Relaxed structures from a DFT study of the reaction NH3 → NH2* + H* (dissociative adsorption) on bare β-Ga2O3(010)

They can include metastable forms and reference structures, such as a clean host or a free molecule. Learned potentials proposed many of the starting structures, and made any amorphous part.

A slab (Ga48H3NO72), relaxed in r2SCAN+rVV10 with the first 40 atoms held:
124
Lattice="11.595 0 0 -2.9132 11.8541 0 0 0 22.5" pbc="T T F"
O 1.456 0.069 6.014
O 7.253 0.069 6.014
O 1.499 3.641 6.036
O 7.296 3.641 6.036
O 4.134 3.983 6
O 9.931 3.983 6
O -1.263 7.878 6
O 4.535 7.878 6
O 1.372 8.219 6.035
O 7.17 8.219 6.035
O 1.416 11.791 6.014
O 7.213 11.791 6.014
Ga 1.415 1.8 6.404
Ga 7.213 1.8 6.404
Ga -0.049 4.481 6.366
Ga 5.748 4.481 6.366
Ga 2.92 7.38 6.366
Ga 8.718 7.38 6.366
Ga 1.456 10.06 6.404
Ga 7.253 10.06 6.404
Ga 4.34 0.983 7.488
Ga 10.137 0.983 7.488
Ga 3.006 4.064 7.471
Ga 8.803 4.064 7.471
Ga -0.135 7.796 7.471
Ga 5.663 7.796 7.471
Ga -1.469 10.877 7.488
Ga 4.329 10.877 7.488
O 0.099 5.854 7.574
O 5.896 5.854 7.574
O 2.772 6.006 7.574
O 8.57 6.006 7.574
O 0.068 2.008 7.723
O 5.866 2.008 7.723
O 2.818 2.07 7.684
O 8.616 2.07 7.684
O 0.053 9.79 7.684
O 5.85 9.79 7.684
O 2.803 9.852 7.723
O 8.6 9.852 7.723
O 1.491 0.008 9.086
O 4.288 0.005 9.085
O 10.086 0.009 9.086
O 1.562 3.877 9.129
O 7.366 3.875 9.125
O 4.186 4.065 9.061
O 9.988 4.073 9.062
O -1.312 7.783 9.061
O 4.49 7.784 9.053
O 1.316 7.977 9.128
O 7.116 7.982 9.127
O 4.372 11.845 9.112
Ga 1.324 1.911 9.24
Ga 7.125 1.896 9.236
Ga 0.012 4.927 9.196
Ga 5.808 4.911 9.19
Ga 2.872 6.938 9.195
Ga 8.665 6.935 9.198
Ga 1.545 9.951 9.249
Ga 7.34 9.955 9.251
Ga 8.806 4.032 10.549
Ga 5.677 7.835 10.543
Ga 4.323 1 10.596
Ga 10.119 1.009 10.596
Ga 3.007 4.023 10.554
Ga -0.127 7.848 10.553
O 0.097 9.806 10.648
Ga -1.449 10.847 10.595
O 0.141 1.87 10.733
O 5.923 1.895 10.724
O 2.771 2.053 10.683
O 8.565 2.068 10.676
O 0.028 5.931 10.713
O 2.831 5.922 10.704
O 5.851 5.919 10.696
O 8.647 5.933 10.721
O 5.907 9.815 10.667
O 2.724 10.012 10.738
O 8.516 10.026 10.749
Ga 4.353 10.846 10.658
O 4.414 7.896 12.02
O 1.516 3.87 12.107
O 4.274 3.917 12.098
O 7.301 3.871 12.134
O 10.062 3.899 12.096
O -1.385 7.954 12.083
O 1.37 8.005 12.107
O 7.161 8.008 12.102
O 4.259 0.096 12.234
O 10.027 0.123 12.236
O -1.334 11.788 12.214
O 4.437 11.84 12.231
Ga 1.336 1.87 12.31
Ga 7.117 1.895 12.277
Ga -0.011 4.951 12.309
Ga 5.782 4.986 12.314
Ga 2.887 6.917 12.299
Ga 8.676 6.937 12.315
Ga 7.326 10.011 12.35
Ga 1.644 9.988 12.364
Ga 4.377 1.519 13.38
Ga 10.197 1.557 13.369
Ga 2.903 4.156 13.395
Ga 8.705 4.16 13.404
Ga -0.025 7.734 13.386
Ga 5.721 7.781 13.364
Ga -1.478 10.394 13.402
O 5.843 9.603 13.708
Ga 4.356 10.679 13.691
O 6.01 1.95 13.811
O 0.224 1.98 13.788
O 2.84 2.324 13.791
O 8.644 2.332 13.833
O 2.869 5.883 13.785
O 8.679 5.887 13.789
O 0.002 6.002 13.78
O 5.797 6.045 13.777
O 0.073 9.57 13.774
O 2.781 9.885 13.78
O 8.497 9.934 13.795
H 6.922 0.919 14.953
N 7.365 0.036 15.284
H 8.283 0.241 15.659
H 3.885 11.492 16.026

A slab (Ga48H3NO72), relaxed in r2SCAN+rVV10 with the first 40 atoms held:
124
Lattice="11.595 0 0 -2.9132 11.8541 0 0 0 22.5" pbc="T T F"
O 1.456 0.069 6.014
O 7.253 0.069 6.014
O 1.499 3.641 6.036
O 7.296 3.641 6.036
O 4.134 3.983 6
O 9.931 3.983 6
O -1.263 7.878 6
O 4.535 7.878 6
O 1.372 8.219 6.035
O 7.17 8.219 6.035
O 1.416 11.791 6.014
O 7.213 11.791 6.014
Ga 1.415 1.8 6.404
Ga 7.213 1.8 6.404
Ga -0.049 4.481 6.366
Ga 5.748 4.481 6.366
Ga 2.92 7.38 6.366
Ga 8.718 7.38 6.366
Ga 1.456 10.06 6.404
Ga 7.253 10.06 6.404
Ga 4.34 0.983 7.488
Ga 10.137 0.983 7.488
Ga 3.006 4.064 7.471
Ga 8.803 4.064 7.471
Ga -0.135 7.796 7.471
Ga 5.663 7.796 7.471
Ga -1.469 10.877 7.488
Ga 4.329 10.877 7.488
O 0.099 5.854 7.574
O 5.896 5.854 7.574
O 2.772 6.006 7.574
O 8.57 6.006 7.574
O 0.068 2.008 7.723
O 5.866 2.008 7.723
O 2.818 2.07 7.684
O 8.616 2.07 7.684
O 0.053 9.79 7.684
O 5.85 9.79 7.684
O 2.803 9.852 7.723
O 8.6 9.852 7.723
O 1.493 0.009 9.085
O 4.287 0.003 9.084
O 10.083 0.012 9.088
O 1.562 3.878 9.128
O 7.368 3.877 9.126
O 4.186 4.067 9.059
O 9.989 4.074 9.066
O -1.311 7.779 9.061
O 4.493 7.785 9.053
O 1.317 7.975 9.129
O 7.12 7.982 9.128
O 4.372 11.846 9.108
Ga 1.321 1.911 9.239
Ga 7.127 1.898 9.229
Ga 0.013 4.929 9.199
Ga 5.808 4.91 9.19
Ga 2.874 6.941 9.193
Ga 8.666 6.93 9.2
Ga 1.544 9.949 9.252
Ga 7.341 9.957 9.252
Ga 5.683 7.837 10.543
Ga 4.319 0.998 10.596
Ga 10.121 1.008 10.601
Ga 3.009 4.026 10.553
Ga 8.808 4.03 10.556
Ga -0.126 7.847 10.553
O 0.096 9.8 10.642
Ga -1.445 10.845 10.593
Ga 4.355 10.841 10.649
O 0.143 1.871 10.734
O 5.914 1.904 10.707
O 2.77 2.053 10.683
O 8.563 2.069 10.678
O 0.028 5.929 10.721
O 2.829 5.924 10.701
O 5.861 5.922 10.694
O 8.654 5.931 10.726
O 5.91 9.816 10.665
O 2.727 10.007 10.74
O 8.514 10.035 10.752
O 4.415 7.896 12.019
O 1.529 3.87 12.106
O 4.281 3.932 12.086
O 7.31 3.869 12.142
O 10.066 3.881 12.113
O -1.379 7.959 12.085
O 1.385 8.01 12.12
O 7.167 8.013 12.1
O 4.259 0.087 12.228
O -1.327 11.783 12.212
O 4.446 11.849 12.21
O 10.033 0.143 12.251
Ga 1.357 1.865 12.304
Ga 7.092 1.896 12.252
Ga -0.003 4.941 12.315
Ga 5.791 4.992 12.313
Ga 2.894 6.907 12.3
Ga 8.681 6.943 12.316
Ga 1.661 9.989 12.376
Ga 7.33 10.022 12.355
Ga 4.4 1.487 13.399
Ga 10.22 1.601 13.361
Ga 2.922 4.147 13.393
Ga 8.705 4.166 13.421
Ga -0.018 7.733 13.388
Ga 5.725 7.789 13.36
Ga -1.47 10.391 13.402
O 5.844 9.612 13.698
Ga 4.369 10.717 13.687
O 6.032 1.93 13.798
O 0.254 1.988 13.787
O 2.865 2.314 13.782
O 2.875 5.874 13.786
O 8.684 5.895 13.791
O 0.002 6 13.78
O 5.805 6.053 13.776
O 0.081 9.569 13.778
O 2.788 9.944 13.806
O 8.503 9.934 13.797
O 8.674 2.355 13.898
H 7.782 1.006 14.971
N 7.614 0.037 15.281
H 5.479 11.565 15.847
H 6.778 0.048 15.857

A slab (Ga48H3NO72), relaxed in r2SCAN+rVV10 with the first 40 atoms held:
124
Lattice="11.595 0 0 -2.9132 11.8541 0 0 0 22.5" pbc="T T F"
O 1.456 0.069 6.014
O 7.253 0.069 6.014
O 1.499 3.641 6.036
O 7.296 3.641 6.036
O 4.134 3.983 6
O 9.931 3.983 6
O -1.263 7.878 6
O 4.535 7.878 6
O 1.372 8.219 6.035
O 7.17 8.219 6.035
O 1.416 11.791 6.014
O 7.213 11.791 6.014
Ga 1.415 1.8 6.404
Ga 7.213 1.8 6.404
Ga -0.049 4.481 6.366
Ga 5.748 4.481 6.366
Ga 2.92 7.38 6.366
Ga 8.718 7.38 6.366
Ga 1.456 10.06 6.404
Ga 7.253 10.06 6.404
Ga 4.34 0.983 7.488
Ga 10.137 0.983 7.488
Ga 3.006 4.064 7.471
Ga 8.803 4.064 7.471
Ga -0.135 7.796 7.471
Ga 5.663 7.796 7.471
Ga -1.469 10.877 7.488
Ga 4.329 10.877 7.488
O 0.099 5.854 7.574
O 5.896 5.854 7.574
O 2.772 6.006 7.574
O 8.57 6.006 7.574
O 0.068 2.008 7.723
O 5.866 2.008 7.723
O 2.818 2.07 7.684
O 8.616 2.07 7.684
O 0.053 9.79 7.684
O 5.85 9.79 7.684
O 2.803 9.852 7.723
O 8.6 9.852 7.723
O 1.493 0.007 9.088
O 4.293 0 9.08
O 7.289 0.005 9.087
O 10.09 0.011 9.092
O 1.556 3.879 9.144
O 7.35 3.882 9.131
O 4.169 4.073 9.089
O 9.976 4.073 9.062
O -1.319 7.788 9.059
O 4.489 7.787 9.057
O 1.306 7.976 9.116
O 7.11 7.977 9.127
Ga 7.119 1.911 9.245
Ga 0.007 4.916 9.19
Ga 5.789 4.922 9.204
Ga 2.867 6.939 9.187
Ga 8.661 6.934 9.197
Ga 1.542 9.947 9.236
Ga 7.345 9.955 9.245
Ga 1.327 1.918 9.254
Ga 8.786 4.027 10.548
Ga -0.133 7.838 10.545
Ga 5.678 7.832 10.548
Ga 4.317 1.016 10.581
Ga 10.123 1.021 10.603
Ga 3 4.031 10.621
Ga 4.35 10.836 10.589
Ga -1.451 10.851 10.597
O 5.93 1.877 10.736
O 2.768 2.056 10.668
O 8.561 2.059 10.675
O 0.021 5.929 10.703
O 2.825 5.941 10.7
O 5.813 5.919 10.729
O 8.62 5.93 10.715
O 0.098 9.802 10.657
O 5.914 9.813 10.661
O 2.739 9.97 10.715
O 8.528 9.997 10.737
O 0.153 1.858 10.761
O 1.499 3.871 12.15
O 7.27 3.862 12.136
O 10.041 3.918 12.076
O -1.387 7.922 12.084
O 1.35 8.004 12.087
O 4.429 7.978 12.051
O 7.164 8.006 12.112
O 4.243 0.044 12.172
O 10.03 0.088 12.226
O 4.196 3.936 12.186
O -1.364 11.758 12.226
O 4.444 11.777 12.204
Ga 1.359 1.849 12.348
Ga 7.108 1.865 12.325
Ga -0.027 4.943 12.284
Ga 5.728 4.946 12.344
Ga 2.903 6.95 12.272
Ga 8.669 6.91 12.318
Ga 1.559 9.983 12.301
Ga 7.35 9.996 12.326
Ga 4.383 1.413 13.389
Ga 10.165 1.467 13.419
Ga 8.681 4.138 13.386
Ga -0.028 7.721 13.381
Ga 5.75 7.737 13.388
Ga -1.502 10.378 13.421
Ga 4.29 10.406 13.412
Ga 2.79 4.168 13.56
O 2.817 2.172 13.681
O 2.96 5.969 13.747
O 5.995 1.879 13.807
O 0.184 1.953 13.824
O 8.623 2.302 13.776
O 8.726 5.864 13.794
O 0.035 5.984 13.784
O 5.866 6.018 13.797
O 0.043 9.548 13.78
O 5.838 9.576 13.767
O 2.677 9.904 13.779
O 8.472 9.911 13.801
H 1.033 3.226 15.114
H 1.016 4.906 15.116
N 1.604 4.071 15.214
H 2.077 4.079 16.109

A slab (Ga48H3NO72), relaxed in r2SCAN+rVV10 with the first 40 atoms held:
124
Lattice="11.595 0 0 -2.9132 11.8541 0 0 0 22.5" pbc="T T F"
O 1.456 0.069 6.014
O 7.253 0.069 6.014
O 1.499 3.641 6.036
O 7.296 3.641 6.036
O 4.134 3.983 6
O 9.931 3.983 6
O -1.263 7.878 6.001
O 4.535 7.878 6.001
O 1.372 8.219 6.035
O 7.17 8.219 6.035
O 1.416 11.791 6.014
O 7.213 11.791 6.014
Ga 1.415 1.8 6.404
Ga 7.212 1.8 6.404
Ga -0.049 4.481 6.366
Ga 5.748 4.481 6.366
Ga 2.92 7.38 6.366
Ga 8.718 7.38 6.366
Ga 1.456 10.06 6.404
Ga 7.253 10.06 6.404
Ga 4.34 0.983 7.488
Ga 10.137 0.983 7.488
Ga 3.006 4.064 7.47
Ga 8.803 4.064 7.47
Ga -0.135 7.796 7.471
Ga 5.663 7.796 7.471
Ga -1.469 10.877 7.488
Ga 4.329 10.877 7.488
O 0.099 5.854 7.574
O 5.896 5.854 7.574
O 2.772 6.006 7.574
O 8.57 6.006 7.574
O 0.068 2.008 7.723
O 5.866 2.008 7.723
O 2.818 2.07 7.684
O 8.616 2.07 7.684
O 0.053 9.79 7.684
O 5.85 9.79 7.684
O 2.803 9.852 7.722
O 8.6 9.852 7.722
O 4.297 0.016 9.112
O 7.295 0.001 9.084
O 1.552 3.878 9.127
O 7.352 3.883 9.128
O 4.178 4.076 9.052
O 9.98 4.077 9.06
O -1.32 7.788 9.062
O 4.483 7.795 9.061
O 1.303 7.985 9.125
O 7.107 7.983 9.128
O -1.417 11.85 9.085
O 7.177 11.852 9.086
Ga 7.124 1.909 9.249
Ga 0.003 4.925 9.198
Ga 5.797 4.922 9.195
Ga 2.861 6.949 9.189
Ga 8.656 6.933 9.196
Ga 7.345 9.95 9.24
Ga 1.543 9.964 9.236
Ga 1.329 1.905 9.251
Ga 2.991 4.025 10.542
Ga -0.137 7.828 10.549
Ga 10.117 1.013 10.595
O 8.572 2.054 10.648
Ga 8.796 4.012 10.552
Ga 5.661 7.837 10.554
Ga -1.451 10.851 10.596
Ga 4.345 10.86 10.596
Ga 4.316 1.014 10.658
O 0.153 1.834 10.749
O 5.944 1.848 10.738
O 2.761 2.045 10.667
O 0.022 5.927 10.72
O 2.817 5.941 10.696
O 5.838 5.938 10.704
O 8.64 5.929 10.713
O 0.104 9.792 10.676
O 5.897 9.807 10.683
O 2.746 9.965 10.724
O 8.527 9.99 10.733
O 4.255 3.964 12.019
O 1.507 3.853 12.102
O 7.299 3.856 12.106
O 10.054 3.906 12.083
O 4.395 7.943 12.098
O -1.393 7.961 12.096
O 1.368 7.989 12.133
O 7.152 7.99 12.107
O 4.233 0.021 12.231
O 10.002 0.072 12.214
O -1.359 11.737 12.235
O 4.41 11.764 12.234
Ga 1.343 1.849 12.35
Ga -0.008 4.924 12.314
Ga 5.782 4.943 12.298
Ga 2.886 6.874 12.314
Ga 8.68 6.91 12.309
Ga 1.552 9.965 12.277
Ga 7.332 9.991 12.31
Ga 7.025 1.873 12.363
Ga 10.147 1.466 13.402
Ga 2.948 4.079 13.364
Ga 8.694 4.126 13.386
Ga -0.035 7.7 13.403
Ga 5.765 7.704 13.394
Ga -1.528 10.303 13.368
Ga 4.292 10.343 13.38
Ga 4.314 1.181 13.691
O 2.826 2.258 13.709
O 0.173 1.925 13.795
O 5.888 1.974 13.78
O 8.597 2.29 13.773
O 2.873 5.815 13.777
O 8.669 5.859 13.78
O -0.009 5.974 13.789
O 5.801 5.977 13.785
O 0.025 9.528 13.833
O 5.828 9.536 13.79
O 2.659 9.911 13.811
O 8.445 9.88 13.788
H 1.74 10.94 14.955
N 1.304 11.827 15.285
H 0.386 11.63 15.666
H 4.791 0.37 16.023

A slab (Ga48H3NO72), relaxed in r2SCAN+rVV10 with the first 40 atoms held:
124
Lattice="11.595 0 0 -2.9132 11.8541 0 0 0 22.5" pbc="T T F"
O 1.456 0.069 6.014
O 7.253 0.069 6.014
O 1.499 3.641 6.036
O 7.296 3.641 6.036
O 4.134 3.983 6
O 9.931 3.983 6
O -1.263 7.878 6
O 4.535 7.878 6
O 1.372 8.219 6.035
O 7.17 8.219 6.035
O 1.416 11.791 6.014
O 7.213 11.791 6.014
Ga 1.415 1.8 6.404
Ga 7.213 1.8 6.404
Ga -0.049 4.481 6.366
Ga 5.748 4.481 6.366
Ga 2.92 7.38 6.366
Ga 8.718 7.38 6.366
Ga 1.456 10.06 6.404
Ga 7.253 10.06 6.404
Ga 4.34 0.983 7.488
Ga 10.137 0.983 7.488
Ga 3.006 4.064 7.471
Ga 8.803 4.064 7.471
Ga -0.135 7.796 7.471
Ga 5.663 7.796 7.471
Ga -1.469 10.877 7.488
Ga 4.329 10.877 7.488
O 0.099 5.854 7.574
O 5.896 5.854 7.574
O 2.772 6.006 7.574
O 8.57 6.006 7.574
O 0.068 2.008 7.723
O 5.866 2.008 7.723
O 2.818 2.07 7.684
O 8.616 2.07 7.684
O 0.053 9.79 7.684
O 5.85 9.79 7.684
O 2.803 9.852 7.723
O 8.6 9.852 7.723
O 4.187 4.081 9.045
O 9.991 4.086 9.05
O -1.33 7.806 9.041
O 4.463 7.779 9.048
O 1.497 -0.001 9.095
O 10.091 0.023 9.117
O 1.54 3.876 9.148
O 7.37 3.882 9.104
O 7.092 7.983 9.108
O 1.383 11.845 9.08
O 4.368 11.834 9.112
Ga 7.139 1.892 9.242
Ga 0.006 4.938 9.206
Ga 5.815 4.909 9.184
Ga 2.857 6.915 9.204
Ga 8.643 6.953 9.18
O 1.313 7.987 9.154
Ga 1.563 9.952 9.237
Ga 7.336 9.972 9.247
Ga 1.308 1.903 9.278
Ga 3.016 3.979 10.532
Ga 8.796 4.038 10.527
Ga 5.657 7.823 10.524
Ga -0.174 7.865 10.521
Ga 4.326 1.031 10.566
O 2.791 2.067 10.609
Ga -1.456 10.875 10.621
Ga 10.085 0.996 10.682
O 5.927 1.905 10.717
O 8.558 2.07 10.656
O 2.8 5.882 10.711
O 5.81 5.912 10.697
O 0.061 5.979 10.711
O 8.641 5.955 10.69
O 0.109 9.812 10.693
O 5.9 9.779 10.653
O 2.737 10.003 10.748
O 8.547 9.972 10.731
Ga 4.37 10.837 10.652
O 0.129 1.814 10.787
O 10.048 4 12.014
O 4.404 7.873 12.025
O 4.217 3.887 12.108
O 7.28 3.905 12.073
O -1.363 7.961 12.085
O 7.179 7.968 12.089
O 4.227 0.091 12.199
O 1.399 3.8 12.195
O 1.468 8.072 12.231
O 4.39 11.843 12.212
O 7.063 11.834 12.24
Ga 7.102 1.934 12.313
Ga 5.749 4.943 12.304
Ga -0.038 4.993 12.309
Ga 2.901 6.86 12.299
Ga 8.701 6.903 12.304
Ga 7.378 9.929 12.323
Ga 1.577 10.041 12.268
O -1.358 11.797 12.254
Ga 1.071 1.845 12.488
Ga 8.727 4.134 13.342
Ga 5.736 7.707 13.339
Ga 4.306 1.521 13.363
Ga 2.833 4.104 13.397
Ga -0.008 7.759 13.38
Ga -1.468 10.42 13.448
O 8.576 2.338 13.655
O 5.853 9.498 13.708
Ga 4.655 10.871 13.733
Ga 9.923 1.07 13.77
O 5.936 1.935 13.786
O 2.734 2.268 13.802
O 2.848 5.837 13.789
O 8.683 5.86 13.776
O 0.007 6.036 13.791
O 5.769 5.988 13.778
O 0.125 9.616 13.79
O 8.525 9.872 13.811
O 2.881 10.215 13.825
O -0.04 1.745 13.932
H 2.588 9.697 14.581
N 8.686 0.036 14.973
H 8.207 0.748 15.518
H 6.221 11.219 15.589

A slab (Ga48H3NO72), relaxed in r2SCAN+rVV10 with the first 40 atoms held:
124
Lattice="11.595 0 0 -2.9132 11.8541 0 0 0 22.5" pbc="T T F"
O 1.456 0.069 6.014
O 7.253 0.069 6.014
O 1.499 3.641 6.036
O 7.296 3.641 6.036
O 4.134 3.983 6
O 9.931 3.983 6
O -1.263 7.878 6
O 4.535 7.878 6
O 1.372 8.219 6.035
O 7.17 8.219 6.035
O 1.416 11.791 6.014
O 7.213 11.791 6.014
Ga 1.415 1.8 6.404
Ga 7.213 1.8 6.404
Ga -0.049 4.481 6.366
Ga 5.748 4.481 6.366
Ga 2.92 7.38 6.366
Ga 8.718 7.38 6.366
Ga 1.456 10.06 6.404
Ga 7.253 10.06 6.404
Ga 4.34 0.983 7.488
Ga 10.137 0.983 7.488
Ga 3.006 4.064 7.471
Ga 8.803 4.064 7.471
Ga -0.135 7.796 7.471
Ga 5.663 7.796 7.471
Ga -1.469 10.877 7.488
Ga 4.329 10.877 7.488
O 0.099 5.854 7.574
O 5.896 5.854 7.574
O 2.772 6.006 7.574
O 8.57 6.006 7.574
O 0.068 2.008 7.723
O 5.866 2.008 7.723
O 2.818 2.07 7.684
O 8.616 2.07 7.684
O 0.053 9.79 7.684
O 5.85 9.79 7.684
O 2.803 9.852 7.723
O 8.6 9.852 7.723
O 9.979 4.075 9.044
O -1.332 7.777 9.041
O 4.294 0.02 9.117
O 7.281 0.019 9.062
O 1.568 3.884 9.112
O 4.191 4.104 9.056
O 4.486 7.782 9.064
O 1.293 7.98 9.108
O 7.125 7.983 9.145
O -1.42 11.835 9.112
O 7.184 11.844 9.087
O 7.325 3.88 9.164
Ga 0.009 4.904 9.182
Ga 5.798 4.967 9.219
Ga 8.658 6.912 9.2
Ga 2.856 6.956 9.181
Ga 1.525 9.969 9.219
Ga 1.333 1.89 9.252
Ga 7.111 1.913 9.279
Ga 7.35 9.956 9.268
Ga 2.992 4.04 10.531
Ga 8.812 3.958 10.535
Ga -0.147 7.804 10.509
Ga 5.682 7.894 10.539
Ga 4.314 10.867 10.549
Ga 10.122 0.98 10.61
O 8.597 2.036 10.615
O 2.769 2.079 10.641
O 5.844 9.792 10.611
Ga 4.291 1.013 10.674
O 0.128 1.87 10.737
O 0.033 5.909 10.693
O 8.596 5.87 10.695
O 2.875 5.979 10.708
O 5.828 6.002 10.746
O 0.088 9.781 10.657
O 2.723 9.945 10.718
Ga -1.443 10.875 10.674
O 5.954 1.773 10.799
O 8.541 10.006 10.768
O 4.242 3.992 12.013
O -1.386 7.862 12.006
O 1.479 3.907 12.078
O 10.018 3.907 12.089
O 1.4 7.979 12.108
O 1.562 0.004 12.236
O 10.013 0.007 12.236
O 7.208 3.761 12.171
O 7.272 8.041 12.169
O 4.425 8.117 12.249
Ga 1.431 9.956 12.202
O 4.383 11.643 12.246
O 1.297 11.844 12.228
Ga 1.285 1.925 12.343
Ga -0.049 4.948 12.308
Ga 5.777 4.939 12.305
Ga 8.716 6.83 12.288
Ga 2.924 6.92 12.308
Ga 6.884 1.76 12.508
Ga 7.667 9.998 12.489
Ga 4.469 10.055 13.147
Ga 2.927 4.143 13.344
Ga -0.085 7.726 13.338
Ga 10.095 1.396 13.429
Ga 8.638 4.057 13.375
Ga 5.938 7.689 13.457
O 2.761 2.351 13.668
O 0.131 9.521 13.691
Ga 4.096 1.066 13.773
O 0.101 1.951 13.8
O 8.521 2.208 13.76
O 8.619 5.797 13.769
O 2.887 5.877 13.777
O -0.033 6.007 13.776
O 5.779 5.972 13.79
O 2.75 9.984 13.785
Ga -1.223 10.821 13.792
O 5.725 1.761 13.909
O 5.993 9.496 13.919
O 8.776 10.044 13.924
H 2.501 9.301 14.417
N 2.861 0.043 14.967
H 2.366 0.768 15.48
H 0.376 11.261 15.632

A slab (Ga48H3NO72), relaxed in r2SCAN+rVV10 with the first 40 atoms held:
124
Lattice="11.595 0 0 -2.9132 11.8541 0 0 0 22.5" pbc="T T F"
O 1.456 0.069 6.014
O 7.253 0.069 6.014
O 1.499 3.641 6.036
O 7.296 3.641 6.036
O 4.134 3.983 6
O 9.931 3.983 6
O -1.263 7.878 6.001
O 4.535 7.878 6.001
O 1.372 8.219 6.035
O 7.17 8.219 6.035
O 1.416 11.791 6.014
O 7.213 11.791 6.014
Ga 1.415 1.8 6.404
Ga 7.212 1.8 6.404
Ga -0.049 4.481 6.366
Ga 5.748 4.481 6.366
Ga 2.92 7.38 6.366
Ga 8.718 7.38 6.366
Ga 1.456 10.06 6.404
Ga 7.253 10.06 6.404
Ga 4.34 0.983 7.488
Ga 10.137 0.983 7.488
Ga 3.006 4.064 7.47
Ga 8.803 4.064 7.47
Ga -0.135 7.796 7.471
Ga 5.663 7.796 7.471
Ga -1.469 10.877 7.488
Ga 4.329 10.877 7.488
O 0.099 5.854 7.574
O 5.896 5.854 7.574
O 2.772 6.006 7.574
O 8.57 6.006 7.574
O 0.068 2.008 7.723
O 5.866 2.008 7.723
O 2.818 2.07 7.684
O 8.616 2.07 7.684
O 0.053 9.79 7.684
O 5.85 9.79 7.684
O 2.803 9.852 7.722
O 8.6 9.852 7.722
O 4.187 4.081 9.045
O 9.991 4.085 9.049
O -1.33 7.805 9.041
O 4.463 7.778 9.048
O 10.09 0.023 9.117
O 1.54 3.876 9.148
O 7.37 3.882 9.104
O 7.092 7.983 9.107
O 1.383 11.844 9.08
O 4.367 11.834 9.112
O -1.417 11.853 9.095
Ga 7.139 1.892 9.242
Ga 0.006 4.938 9.206
Ga 5.815 4.909 9.184
Ga 2.857 6.914 9.204
Ga 8.643 6.952 9.18
O 1.313 7.987 9.154
Ga 1.563 9.951 9.236
Ga 7.336 9.971 9.247
Ga 1.308 1.903 9.278
Ga 3.017 3.979 10.53
Ga 8.796 4.038 10.526
Ga 5.656 7.822 10.525
Ga -0.173 7.865 10.522
Ga 4.325 1.031 10.566
O 2.791 2.066 10.608
Ga -1.457 10.875 10.621
Ga 10.084 0.995 10.681
O 5.926 1.905 10.717
O 8.558 2.07 10.655
O 2.799 5.881 10.71
O 5.809 5.911 10.697
O 0.06 5.978 10.711
O 8.64 5.955 10.689
O 0.108 9.812 10.694
O 5.9 9.779 10.654
O 2.737 10.003 10.748
O 8.546 9.972 10.731
Ga 4.369 10.837 10.652
O 0.129 1.813 10.787
O 10.047 4 12.014
O 4.402 7.872 12.024
O 4.216 3.886 12.108
O 7.278 3.904 12.074
O -1.364 7.961 12.085
O 7.177 7.967 12.089
O 4.226 0.09 12.198
O 1.397 3.799 12.196
O 1.466 8.071 12.23
O 4.389 11.842 12.212
O 7.062 11.834 12.239
Ga 7.1 1.933 12.313
Ga 5.748 4.943 12.304
Ga -0.039 4.993 12.31
Ga 2.9 6.86 12.298
Ga 8.7 6.902 12.304
Ga 7.376 9.929 12.323
Ga 1.575 10.04 12.267
O -1.359 11.796 12.254
Ga 1.069 1.845 12.489
Ga 8.725 4.134 13.342
Ga 5.734 7.707 13.339
Ga 4.304 1.519 13.363
Ga 2.832 4.103 13.396
Ga -0.01 7.758 13.38
Ga -1.47 10.419 13.448
O 8.575 2.338 13.655
O 5.851 9.498 13.709
Ga 4.653 10.871 13.733
Ga 9.921 1.069 13.77
O 5.934 1.934 13.787
O 2.732 2.267 13.802
O 2.847 5.836 13.789
O 8.682 5.86 13.776
O 0.006 6.036 13.792
O 5.767 5.988 13.778
O 0.124 9.615 13.79
O 8.523 9.871 13.81
O 2.879 10.216 13.825
O -0.042 1.743 13.933
H 2.579 9.706 14.584
N 8.683 0.036 14.973
H 8.204 0.749 15.516
H 6.218 11.22 15.59
